Calculated properties

Ba3 O6 Ru1 Y1 (R-3c, #167)
functional: HSE06
remark: with a line 94% as strong at 453 cm⁻¹
frequency of the strongest infrared line in HSE06: 380 cm⁻¹

RbPrZnS3 (Pnma)
functional: HSE06
remark: with a line 88% as strong at 202 cm⁻¹
frequency of the strongest infrared line in HSE06: 187 cm⁻¹

potassium hydride (Cmcm, #63)
functional: HSE06
remark: with a line 96% as strong at 451 cm⁻¹
frequency of the strongest infrared line in HSE06: 274 cm⁻¹

Ag3 S2 Sb1 Se2 (Pmn2_1, #31)
functional: HSE06
frequency of the strongest infrared line in HSE06: 342 cm⁻¹
strength of the strongest infrared line in HSE06: 349 km/mol per formula unit
strength per volume of all the infrared lines in HSE06: 5.53 km/mol per Å³
share of the strongest infrared line in the strength of all, in HSE06: 30 %
highest vibration at Γ, without the longitudinal shift, in HSE06: 349 cm⁻¹

indium thioiodide (Pbca, #61)
functional: HSE06+D3
remark: relaxed again to a c axis 12% shorter than its try's
frequency of the strongest infrared line in HSE06: 282 cm⁻¹
strength of the strongest infrared line in HSE06: 207 km/mol per formula unit
strength per volume of all the infrared lines in HSE06: 6.18 km/mol per Å³
share of the strongest infrared line in the strength of all, in HSE06: 34 %
highest vibration at Γ, without the longitudinal shift, in HSE06: 341 cm⁻¹

Sr12Sn4OS15 (I-43m)
functional: HSE06
remark: with a line 83% as strong at 172 cm⁻¹
frequency of the strongest infrared line in HSE06: 200 cm⁻¹

Cu2 Ni1 O4 Zn1 (P4_122, #91)
functional: HSE06
frequency of the strongest infrared line in HSE06: 432 cm⁻¹
strength of the strongest infrared line in HSE06: 3021 km/mol per formula unit
strength per volume of all the infrared lines in HSE06: 57.30 km/mol per Å³
share of the strongest infrared line in the strength of all, in HSE06: 68 %
highest vibration at Γ, without the longitudinal shift, in HSE06: 600 cm⁻¹

ordered Ba0.5Sr0.5MgZnP2 (P-3m1, #164)
functional: HSE06
remark: with a line 85% as strong at 326 cm⁻¹
frequency of the strongest infrared line in HSE06: 219 cm⁻¹

Ag2 Cd1 S4 Ti1 (Pmn2_1, #31)
functional: HSE06
remark: with a line 89% as strong at 394 cm⁻¹
frequency of the strongest infrared line in HSE06: 407 cm⁻¹

Ga3AlP4 (I-42m)
functional: HSE06
remark: with a line 83% as strong at 357 cm⁻¹
frequency of the strongest infrared line in HSE06: 431 cm⁻¹

Mn2GeO4 (Fd-3m)
functional: HSE06
remark: with a line 80% as strong at 261 cm⁻¹
frequency of the strongest infrared line in HSE06: 634 cm⁻¹

Al1 As1 Te1 (Pnma, #62)
functional: HSE06+D3
remark: relaxed again to a c axis 6% shorter than its try's, with a line 91% as strong at 384 cm⁻¹
frequency of the strongest infrared line in HSE06: 267 cm⁻¹